Simulation summary

We ran r2SCAN on a periodically ordered alloy containing 1 Mg_Ge per 16 Ge lattice sites in germanium (No. 227) (neutral Ge15Mg cell of symmetry F-43m, in tension along [111], other stresses relaxed) and found that its volume strain ε$_{V}$ in tension at ε = 15% is 9.1 %, its volume strain ε$_{V}$ in tension at ε = 17.5% is 11.0 % and its volume strain ε$_{V}$ in tension at ε = 20% is 12.8 %.

When the oxidation of the Ge–Ge bond in the Ge model cluster Ge(GeH$_{3}$)$_{2}$(OH)-GeH$_{3}$ by aqueous H$_{2}$SO$_{5}$ (3 further explicit waters, etchant at 1 mol/L, its parts already together, one-step oxidation) is calculated with LC-ωPBE-D3(BJ)/SMD//B3LYP-D4 (remark: this method missed its lab check; the change with temperature is unreliable; B3LYP-D4 and ωB97M-V disagree, so the saddle may be misplaced; ωB97M-V's barriers for Ge and SiGe are far above those from measured etch rates), the log₁₀(k$_{TST}$/s⁻¹) per bond (80 °C, [preassociated etchant] = 1 M) is -7.7 and the log₁₀(k$_{TST}$/s⁻¹) per bond (130 °C, [preassociated etchant] = 1 M) is -6.3.

We ran r²SCAN+rVV10 with HSE06 band edges + a hydrogenic model with r²SCAN's band mass on Be$_{\mathrm{Bi}}$ in paraguanajuatite (bismuth(III) selenide) (in the growth that favours it most, with chemical potentials relative to the elements of -1.88 eV for Be and -1.09 eV for Bi) (remark: not checked against measurements) and found that its formation energy in the 0 charge state with the Fermi level at the valence band maximum is 1.40 eV.

We ran PBEsol ΔSCF on r²SCAN+rVV10 geometries on a surface Hf atom (bonded to 5 O and N, and to O of the adsorbate; 1.2 Å below the adsorbate-free surface's top heavy atom) beside adsorbed atomic O on aminated m-HfO$_{2}$(001) surface with bridging NH$_{2}$ and bridging OH coverages of 3.8 and 3.8 nm⁻², respectively (coverage 0.95 per nm²) (remark: its lab check passed, but had no case like this; the surface is metastable, as it has a lower form; at best metastable, as a reacted form is lower; a bond of the surface opens; less sure for a transition metal in a compound) and found that its ΔBE(Hf 4f7/2) vs. the substrate peak is -0.32 eV.